{"compound": "TiZr₂Sn₃O₉", "space_group": "Amm2", "method": "PBEsol", "calculated smallest direct gap [eV]": 2.280}
{"compound": "NbAsO₅", "space_group": "P4/nmm", "system": "+2% uniaxial strain along [110]", "method": "MACE-MPA-0+D3(BJ) (machine-learned potential)", "energy relative to the unstrained cell [meV/atom]": 2.287, "uniaxial stress, positive in tension [GPa]": 2.750}
{"compound": "Ni₃PtGe₄", "space_group": "Pm", "method": "PBE", "density of states at the Fermi level [states/eV per atom]": 0.359}
{"compound": "Cd3ZnS4", "space_group": "P-43m", "system": "-0.5% biaxial strain in the (001) plane", "method": "PBEsol", "volume [Å³/atom]": 23.1}